Ca2InSbN4 in Pmn2_1, No. 31 / Boltzmann equation in the hybrid HSE06 / fractional contribution of the wave-like channel to κ_ph at T = 300 K (BTE, HSE06 force constants): 1.03 % / lattice thermal conductivity anisotropy ratio κ_max/κ_min at 300 K (BTE, HSE06): 1.85 / smallest principal value of the lattice thermal conductivity tensor at 300 K (HSE06): 12.6 W/m·K / phonon ⟨Γ/ω⟩ at 300 K (HSE06, BTE): 0.91 % / orientationally averaged κ_ph at T = 300 K from the BTE with HSE06 force constants: 18.56 W/m·K
melilite-type Ca2BeSi2O7 / Boltzmann equation in the hybrid HSE06 / fractional contribution of the wave-like channel to κ_ph at T = 300 K (BTE, HSE06 force constants): 19.99 % / lattice thermal conductivity anisotropy ratio κ_max/κ_min at 300 K (BTE, HSE06): 1.29 / smallest principal value of the HSE06 BTE lattice thermal conductivity tensor at 300 K: 2.80 W/m·K / mean relative phonon linewidth at 300 K (HSE06): 2.9 % / orientationally averaged κ_ph at T = 300 K from the BTE with HSE06 force constants: 3.34 W/m·K